Simulation summary

With r2SCAN+D3(BJ), we obtain for SbAsSe<sub>3</sub> (C2/m, no. 12) a mean nearest-neighbour distance of Se of 2.581 Å.
Calculations on Y<sub>2</sub>Cu<sub>2</sub>Sn<sub>2</sub>Se<sub>5</sub>S (P1, no. 1) with PBEsol yield a mean nearest-neighbour distance of Se of 2.442 Å.
Calculations on Ag<sub>2</sub>Hg<sub>2</sub>P<sub>2</sub>Se<sub>5</sub>S<sub>3</sub> (P1, no. 1) with r2SCAN yield a mean nearest-neighbour distance of Se of 2.229 Å.
With HSE06, we obtain for La2Al2Se3S (Pm) a mean nearest-neighbour distance of Se of 2.552 Å and a mean nearest-neighbour distance of S of 2.657 Å.
Calculations on AcAg2BSeS3 (P1) with r2SCAN yield a mean nearest-neighbour distance of Se of 2.106 Å.
Calculations on ZnPSe<sub>2</sub>S (P-1, no. 2) with HSE06+D3 yield a mean nearest-neighbour distance of Se of 2.184 Å.
Calculations on ZrTiSe6 (Pm) with r2SCAN+D3(BJ) yield a mean nearest-neighbour distance of Se of 2.441 Å.